Simulation summary

Crystal & Case & Functional & Remark & Result \\
\hline
amorphous In-Ga-Zn-O (In:Ga:Zn = 1:4:1) & Ga atom (with a share of the trapped electrons; neighbours O at 1.88, 1.93 and 2.01 Å; nearest metal Zn at 2.54 Å; 1.52 Å from the defect) at an O vacancy (charge 0; the missing O was bonded to 1 In, 2 Ga and 1 Zn; nearest metals Ga at 1.5 Å, Zn at 1.8 Å, In at 2.3 Å, Ga at 2.8 Å and Zn at 3.1 Å) & r2SCAN ΔSCF & not checked against measurements; a learned potential made the glass & gallium 2p core-level binding energy minus its mean value in the film without defects -0.49 eV \\
amorphous Ga-Zn-O with Ga:Zn = 5:1 & Ga atom (neighbours O at 1.87, 1.93, 1.98 and 2.10 Å; H at 1.54 Å; nearest metal Ga at 2.89 Å; 1.54 Å from the defect) at an O vacancy holding one H (charge -1; as H on metal; the missing O was bonded to 3 Ga; nearest metals Ga at 1.6 Å, Ga at 1.7 Å, Ga at 2.2 Å, Ga at 3.2 Å and Ga at 3.3 Å) & r2SCAN ΔSCF & not checked against measurements; a learned potential made the glass; metals trap two of the electrons; without the cell's charged background, about 0.2 eV higher per unit of positive charge & gallium 2p core-level binding energy minus its mean value in the film without defects -0.17 eV \\
amorphous In-Ga-Zn-O (In:Ga:Zn = 5:1:6) & Ga atom (neighbours O at 1.84, 1.88, 1.88, 2.00 and 2.08 Å; nearest metal Zn at 2.98 Å), defect-free, quenched sample 5 & HSE06 ΔSCF on r2SCAN geometries & not checked against measurements; a learned potential made the glass & gallium 2p core-level binding energy minus its mean value in the film without defects -0.39 eV \\
amorphous In-Ga-Zn-O (In:Ga:Zn = 3:2:1) & Ga atom (neighbours O at 1.88, 1.91, 1.91 and 2.00 Å; H at 1.69 Å; nearest metal Zn at 2.91 Å; 1.69 Å from the defect) at interstitial H (charge -1; as H on metal; nearest metals Ga at 1.7 Å, In at 2.1 Å, In at 2.1 Å, In at 2.9 Å and Ga at 3.2 Å) & HSE06 ΔSCF on r2SCAN geometries & not checked against measurements; a learned potential made the glass; usually not the lowest form at this charge; without the cell's charged background, about 0.2 eV higher per unit of positive charge & gallium 2p core-level binding energy minus its mean value in the film without defects -0.16 eV \\
amorphous Ga-Zn oxide (Ga:Zn = 1:1) & Ga atom (with a share of the trapped electrons; neighbours O at 1.87, 1.89 and 2.10 Å; nearest metal Ga at 2.55 Å; 1.47 Å from the defect) at an O vacancy (charge 0; the missing O was bonded to 2 Ga and 1 Zn; nearest metals Ga at 1.5 Å, Ga at 1.7 Å, Ga at 3.5 Å, Ga at 3.6 Å and Zn at 3.6 Å) & r2SCAN ΔSCF & not checked against measurements; a learned potential made the glass; includes a lasting rearrangement of the glass & gallium 2p core-level binding energy minus its mean value in the film without defects 0.13 eV \\
amorphous In-Ga oxide (In:Ga = 2:1) & Ga atom (neighbours O at 1.81, 1.82 and 1.89 Å; H at 1.65 Å; nearest metal In at 3.30 Å; 1.65 Å from the defect) at an O vacancy holding two H (charge 0; as two H on metals; the missing O was bonded to 2 In and 1 Ga; nearest metals Ga at 1.9 Å, In at 2.0 Å, In at 2.1 Å, In at 3.4 Å and In at 3.8 Å) & HSE06 ΔSCF on r2SCAN geometries & not checked against measurements; a learned potential made the glass; the structure isn't a minimum in HSE06; includes a lasting rearrangement of the glass & gallium 2p core-level binding energy minus its mean value in the film without defects -0.18 eV \\
amorphous Ga-Zn-O with Ga:Zn = 2:1 & Ga atom (neighbours O at 1.78, 1.85, 1.86 and 1.90 Å; nearest metal Ga at 2.85 Å), defect-free, quenched sample 7 & HSE06 ΔSCF on r2SCAN geometries & not checked against measurements; a learned potential made the glass & gallium 2p core-level binding energy minus its mean value in the film without defects -0.02 eV \\
amorphous In-Ga-O with In:Ga = 1:5 & Ga atom (neighbours O at 1.80, 1.85 and 1.86 Å; H at 1.68 Å; nearest metal Ga at 3.08 Å; 1.68 Å from the defect) at an O vacancy holding two H (charge 0; as two H on metals; the missing O was bonded to 3 Ga; nearest metals Ga at 1.9 Å, Ga at 2.0 Å, Ga at 2.1 Å, Ga at 3.7 Å and Ga at 3.9 Å) & r2SCAN ΔSCF & not checked against measurements; a learned potential made the glass & gallium 2p core-level binding energy minus its mean value in the film without defects 0.27 eV \\
amorphous In-Ga-O with In:Ga = 1:2 & Ga atom (neighbours O at 1.84, 1.95, 1.99 and 2.02 Å; H at 1.71 Å; nearest metal Ga at 2.97 Å; 1.71 Å from the defect) at an O vacancy holding one H (charge +1; as H on metal; the missing O was bonded to 3 In and 1 Ga; nearest metals Ga at 1.9 Å, In at 2.1 Å, In at 2.3 Å, In at 2.7 Å and In at 3.6 Å) & r2SCAN ΔSCF & not checked against measurements; a learned potential made the glass; without the cell's charged background, about 0.2 eV higher per unit of positive charge & gallium 2p core-level binding energy minus its mean value in the film without defects 0.43 eV \\
Al2O3 on Al0.25Ga0.75N(0001) & Ga atom (bonded to 1 O at 1.93 Å and 3 N at 1.94 to 1.95 Å; bonded to the added O; 1.6 Å into the Al0.25Ga0.75N from the interface at the N face (000-1) of Al0.25Ga0.75N) at an N dangling bond (backed by three Ga) with O in place of the N (charge 0; 1.2 Å into the Al0.25Ga0.75N from the interface at the N face (000-1) of Al0.25Ga0.75N) in a stack & HSE06 ΔSCF & atoms' shifts narrowly missed their lab check; one small model of the interface; the glass has partly ordered & shift in the gallium 2p core-electron binding energy from its mean inside the pristine Al$_{0.25}$Ga$_{0.75}$N 0.37 eV \\
SiO$_{2}$/GaN(1$\bar{1}$00) interface & Ga atom (bonded to 2 N at 1.89 to 1.94 Å and 1 Ga at 2.46 Å; 2.8 Å from the defect's centre; 1.9 Å into the GaN from the interface) at an N vacancy with added 2 H (charge +3; 0.3 Å into the amorphous SiO2 from the interface) in a stack & r2SCAN ΔSCF on HSE06 geometries & atoms' shifts narrowly missed their lab check; one small model of the interface; atoms move off their sites; the passivant doesn't stay bonded at the defect; a lower structure may be missing; a final state kept from drawing electrons into an empty level & shift in the gallium 2p core-electron binding energy from its mean inside the pristine GaN 1.55 eV \\
fully strained AlAs epilayer on GaAs(001) & Ga atom (bonded to 4 As at 2.46 Å; 7.8 Å into the GaAs from the interface) in a stack & HSE06 ΔSCF & atoms' shifts narrowly missed their lab check; one small model of the interface & E$_{B}$ − ⟨E$_{B}$⟩ for Ga 2p (average taken inside the GaAs) 0.00 eV \\
amorphous-phase Ga$_{2}$O$_{3}$ & Ga atom (neighbours O at 1.81, 1.89, 1.89 and 1.89 Å; nearest metal Ga at 2.96 Å), defect-free, quenched sample 6 & r2SCAN ΔSCF & not checked against measurements; a learned potential made the glass & gallium 2p core-level binding energy minus its mean value in the film without defects -0.07 eV \\
amorphous phase of InGaZnO$_{4}$ (3 K/ps quench) & Ga atom (neighbours O at 1.81, 1.84, 1.85 and 1.91 Å; nearest metal In at 3.10 Å; 2.43 Å from the defect) at interstitial H (charge +1; as a hydroxyl; nearest metals Ga at 2.4 Å, Zn at 2.5 Å, In at 2.9 Å, Zn at 3.0 Å and Ga at 3.3 Å) & HSE06 ΔSCF on r2SCAN geometries & not checked against measurements; a learned potential made the glass; without the cell's charged background, about 0.2 eV higher per unit of positive charge & gallium 2p core-level binding energy minus its mean value in the film without defects 0.53 eV \\
amorphous In-Ga-O with In:Ga = 1:1 & Ga atom (with a share of the trapped electrons; neighbours O at 1.88, 1.90 and 1.94 Å; nearest metal In at 2.86 Å; 1.31 Å from the defect) at an O vacancy (charge 0; the missing O was bonded to 2 In and 2 Ga; nearest metals Ga at 1.3 Å, In at 1.9 Å, In at 2.2 Å, Ga at 2.6 Å and Ga at 3.6 Å) & LAK ΔSCF on r2SCAN geometries & not checked against measurements; a learned potential made the glass & gallium 2p core-level binding energy minus its mean value in the film without defects -0.95 eV \\
alpha-GaN & gallium-cadmium pair (Ga$_\text{i}$–Cd$_\text{Ga}$), charge 0, atom: Ga with 3 N at 1.93 to 2.07 Å, 5 Ga at 2.27 to 2.59 Å and 1 Cd at 2.71 Å, part of the defect & HSE06 ΔSCF on r2SCAN geometries & such values missed their lab check, which had only other elements & Ga 2p core-level shift relative to the perfect crystal 0.09 eV \\
pseudomorphic Al0.25Ga0.75N on GaN(0001) & Ga atom (bonded to 3 N at 1.95 to 2.00 Å; 1.9 Å from the defect's centre; 0.9 Å into the GaN from the interface at the Ga face (0001) of GaN) at an N vacancy (charge 0; spin moment 1 μB; 1.6 Å into the GaN from the interface at the Ga face (0001) of GaN) in a stack & PBEsol ΔSCF on HSE06 geometries & atoms' shifts narrowly missed their lab check; one small model of the interface; the alloy is an ordered stand-in; the mean of any spin-split line & shift in the gallium 2p core-electron binding energy from its mean inside the pristine GaN -0.16 eV \\
amorphous In-Ga-Zn-O (In:Ga:Zn = 2:1:3) & Ga atom (with a share of the trapped electrons; neighbours O at 1.88, 1.93 and 1.96 Å; nearest metal Zn at 2.65 Å; 1.74 Å from the defect) at an O vacancy holding one H (charge -1; as H on metal; the missing O was bonded to 1 In, 1 Ga and 1 Zn; nearest metals Zn at 1.7 Å, Ga at 1.7 Å, In at 2.3 Å, In at 2.8 Å and Zn at 3.2 Å) & HSE06 ΔSCF on r2SCAN geometries & not checked against measurements; a learned potential made the glass; it may ionize in a larger cell; metals trap two of the electrons, and in HSE06 such forms are almost never as stable as charge +1; without the cell's charged background, about 0.2 eV higher per unit of positive charge & gallium 2p core-level binding energy minus its mean value in the film without defects -0.96 eV \\